DFT results

Within B2GP-PLYP-D3(BJ)//ωB97X-D3(BJ), the gas-phase dissociation SbH2(OSiMe3) → SbH2 + OSiMe3 (remark: not checked against measurements) is found to have a bond dissociation energy (BDE) at 0 K of 3.50 eV.
Within hybrid DFT (HSE06), Ir on the Be site (IrBe) in wurtzite beryllium oxide (remark: spin-orbit coupling matters here, and is left out; less sure for a partly filled d or f shell; an unsure finite-size correction; the host's gap may be too narrow) is found to have a (3-/5-) CTL above the VBM of 8.32 eV and a (3-/5-) CTL below the CBM of 1.25 eV.
an unsupported 8-cation-layer ZrO2 (201) slab cleaved from the antipolar Pbca phase (reference cell for hkl: 10.1 × 5.3 × 5.1 Å, adsorbate loading per face: 6 H2O per 75 Å²) was studied in PBEsol on r2SCAN+rVV10 geometries (remark: not checked against measurements), where its ΔE vs. bulk m-phase (P21/c) and free H2O at 0 K equals -18.0 meV per cation and its relative energy of the parent bulk polymorph, referenced to bulk monoclinic P21/c equals 41.0 meV per cation.
Within r2SCAN with HSE06 band edges, Ta on the Zn site (TaZn) in inverse spinel zinc orthostannate (space group P4122, #91) (site 4a, first coordination shell 6 × O, average site–O distance 2.13 Å) (remark: a lower state may be missing; a further charge may be stable) is found to have a most positive thermodynamically stable charge state of 3 e and a lower limit of the stable charge states of 1 e.
the reaction Rh(CH2CHCH2)(CO)2* → Rh(CH2CHCH2)(CO)* + CO* on Si-terminated MnP-type RhSi(011) (axes b < a < c) precovered with 20.2 Rh per nm² (1.58 nm² cell) was studied in harmonic transition-state theory on r2SCAN+rVV10//rev-vdW-DF2 (remark: the same calculation in rev-vdW-DF2 missed its lab check on clean surfaces' barriers; the surface itself rearranges; may be too fast, as any rise to the separated fragments isn't counted), where its log10 of the reaction probability per gas-surface collision at 300 °C equals 0.0.
the first transition state in the aqueous cleavage of the Si-H bond of SiH-H on an edge of a ten-atom cage cut from silicon and capped with H, as on a (100) face (a cluster model of silicon) by HF2⁻ (3 further explicit waters, etchant at 1 mol/L, associative path; at this point: Si-F forms and 2 H transfers) was studied in B3LYP-D4/C-PCM, where its Si–H_LG distance (LG: leaving group) equals 1.486 Å, its imaginary-mode frequency ν_i (magnitude) equals 162 1/cm, its r(Si–F, forming) equals 2.157 Å and its ∠(forming bond, bond to LG) equals 79 deg.
Within r2SCAN on HSE06 geometries, the Fe-As pair (FeGa–AsN) in gallium nitride (GaN) (charge +2, spin 5/2, about Cs symmetry, nucleus: Ga with 3 N at 1.89 to 1.90 Å and 1 As at 2.42 Å, 4.0 Å from the atom with the most spin, mean of 2 alike) (remark: a state with opposed spins is lower; not HSE06's ground state; not a gapped ground state in this method) is found to have a nuclear quadrupole coupling constant (NQCC) of gallium-69 of 43.6 MHz and an atomic spin population (Voronoi partitioning) of 0.030 electrons.
The band of the Si-B stretch of BH3 bonded to Si (one mode per cell) at the reacting site after the step B2H6(g) → BH3* + BH3(g) (at two neighbouring top atoms (bare Si and bare Si)) on otherwise hydrogen-terminated Si(111) surface (cell area 1.2 nm²) was studied in rev-vdW-DF2 (remark: the product may have lower forms), where its mean bond length ⟨r⟩ of the stretching bonds equals 2.036 Å.
An ordered monolayer of the carboxylic acid C13H10O2 (R-COOH → RCOO* + ½ H2, R = biphenyl-4-yl) on bare Cu(100) (4.51 molecules per nm², 2 per cell) was studied in rev-vdW-DF2 (remark: this kind of calculation missed its lab check; such changes were mostly too negative), where its work function shift relative to the uncoated surface equals -1.45 eV.
Within rev-vdW-DF2, CH3CH2CH2CH adsorbate on Al/Cu-terminated θ-phase CuAl2(101) is found to have a d_min(C–Al), adsorbate C to surface Al of 2.05 Å, a d_min(C–Cu), adsorbate C to surface Cu of 2.08 Å and a max. C-C bond length (adsorbate) of 1.54 Å.
Within DFT (r2SCAN), the (001) surface of Pt2Si (space group I4/mmm) (17.9 Å slab, with a stepped cut in a cell of 5.58 × 5.58 Å, for the outermost Si atom) is found to have a q_Bader of 1.37 e and a minimum Si-Pt distance of 2.332 Å.
The band of the bend of NH bonded to three Al (the lower in wavenumber of 2 such; one mode per cell) at the reacting site before the step N-H* + MoO2Cl2 → N-MoO2Cl* + HCl on AlN(10-10), with one NH2 on each top Al and one H on each top N (0.9 nm² cell) was studied in rev-vdW-DF2 (remark: not checked against measurements), where its infrared intensity per cell for polarization perpendicular to the surface equals 0.6 km/mol.
Within HISS, V_O in a-In-Si-O (In:Si = 5:1) (remark: a learned potential made the glass; not checked against measurements; leaves out sites that trap nothing; some of its traps are shallow in r2SCAN, and may ionise in a larger cell) is found to have a transition energy E(+2/0), standard deviation over sites of 0.55 eV, a transition energy E(+2/0), standard deviation over sites, after any downhill jump in each charge state of 0.49 eV and a σ of ε(+2/0) over sites, both charges on the same site of 0.55 eV.
A C atom (in CH3Zn; bonded to 3 H and Zn) of reacted ZnMe2 (split into CH3Zn (on Ge) and CH3 (on Si)) on Si0.5Ge0.5(100)(2×1) surface with one hydrogen atom bonded to each end of every dimer (areal coverage of 0.82 per square nanometer) was studied in r2SCAN on r2SCAN+rVV10 geometries (remark: one random arrangement of the alloy; other products may be lower; a charge-transfer final state, so the main line may lie higher), where its QTAIM charge of C in the presence of the core hole, including the hole's charge equals -1.18 e and its adsorbate's uptake of Bader electrons in response to core ionisation (overstates the charge transfer) equals 0.43.
Within hybrid DFT (HSE06), N on O's site near the interface of amorphous Al2O3 on amorphous InGaZn4O7 (2.2 Å into the amorphous InGaZn4O7 from interface 1, at a site bonded to 4 Zn) (remark: one site in one model; a metastable level; the glass itself may hold the carrier; this method missed its lab check) is found to have a vertical defect level above the valence band edge of amorphous InGaZn4O7, charge state +1 to 0 of 1.83 eV, a Franck-Condon shift in the final state of the +1 → 0 charge transition of 1.15 eV, a vertical defect level above the valence band edge of amorphous InGaZn4O7, charge state 0 to +1 of -0.12 eV, a Franck-Condon shift in the final state of the 0 → +1 charge transition of 0.80 eV and a ΔQ (+1/0) of 4.1 amu^½ Å.
Within LAK on r2SCAN geometries, a Ga atom (bonded to 4 O; 3.71 Å from the defect) (the lower in coupling of 2 such) at interstitial H (charge +1; as a hydroxyl; nearest metals Ga at 2.5 Å, Ga at 2.6 Å, In at 2.8 Å, Ga at 2.8 Å and In at 2.9 Å) in amorphous ternary oxide containing indium and gallium in a mole ratio of 1 to 5 (remark: such values missed their lab check; a learned potential made the glass) is found to have a gallium-71 quadrupolar coupling C_Q of -9.5 MHz.
Within DD-r2SCAN, the Si-Si pair (SiHf–SiHf) in m-hafnium oxide (spin state with total moment 0 μB for defect charge 0 and 1 μB for defect charge -1) (remark: one charge is never the lowest (negative U); the host also self-traps holes; such values missed their lab check) is found to have a vertical emission energy for radiative hole capture at charge state -1 of 2.70 eV.
Within DFT (r2SCAN), boron on the gallium sublattice at the As-core 90° Shockley partial dislocation in gallium arsenide (GaAs) (space group F-43m, #216) (Burgers vector 1/6⟨112⟩, line along ⟨110⟩, glide plane (111), core structure: glide set, with the double-period reconstruction, one defect per 16.0 Å of line) (remark: this method missed its lab check in Si) is found to have a dislocation binding energy of the defect with charge 0, positive if attractive of 0.41 eV.
Within rev-vdW-DF2, H2O on the Al-terminated (100) surface of NiAl is found to have a ZPE change on adsorption of 0.07 eV, a net atoms-in-molecules (AIM) charge of the adsorbate of -0.16 e, a ΔΦ upon adsorption (1 adsorbate per 1.0 nm²) of -0.39 eV and a maximum harmonic vibrational wavenumber of the adsorbate of 3436 1/cm.
the reaction Rh(EtCp)(chd)* + O* → Rh(cyclo[CH2CHCHCHCHCH])(EtCp)* + OH* on Rh(100) (chd: 1,3-cyclohexadiene) was studied in harmonic transition-state theory on optB88-vdW//rev-vdW-DF2 (remark: the same calculation in rev-vdW-DF2 missed its lab check on barriers; an adsorbate's ring lies on the surface, and has nearly left its metal), where its log10 k_b (s⁻¹ per site, unit coverages) at 300 °C equals -27.3.
N on O's site near the interface of SiO2 on Si(001) (Δz = 0.3 Å into Si from interface 2, site with coordination 2 (all Si)) was studied in TASK (remark: one site in one model; the same calculation in HSE06 missed its lab check), where its ε(0/-1) − E_VBM, Si equals 0.14 eV.
The band of the antisymmetric C-H stretch of CH3 bonded to N (2 modes per cell) at the reacting site before the step SiMe3* → SiMe2* + Me* (earlier: SiMe3(NMe2) dissociates at its bond to NMe2) on bare Ru(0001) surface (cell area 1.0 nm²) was studied in r2SCAN+rVV10, where its mean bond length ⟨r⟩ of the stretching bonds equals 1.100 Å and its interatomic force constant along the bond axis, from the Cartesian Hessian equals 27.9 eV/Å².
the reaction cyclo[CH(SiI2)CHCHCHCH]* → cyclo[CH(SiI)CHCHCHCH]* + I* on Si-terminated ZrSi2(021) (axes c < a < b) was studied in harmonic transition-state theory on r2SCAN+rVV10//rev-vdW-DF2 (remark: the same calculation in rev-vdW-DF2 missed its lab check on barriers; the saddle is mainly another motion than the bond's breaking), where its base-10 logarithm of the forward reaction rate constant in s⁻¹ at 200 °C equals 11.7, its base-10 logarithm of the forward reaction rate constant in s⁻¹ at 300 °C equals 11.9, its base-10 logarithm of the forward reaction rate constant in s⁻¹ at 400 °C equals 12.0 and its log10 k_b (s⁻¹ per site, unit coverages) at 300 °C equals 1.7.
Within RPBE//r2SCAN+rVV10, the etch reaction MgF2(s) + THF(g) → MgF2(THF)(g) of MgF2 (bulk) (space group P42/mnm) (remark: only r2SCAN+rVV10 has a lab check's verdict) is found to have an overall reaction energy, normalised to the number of atoms removed of 2.07 eV.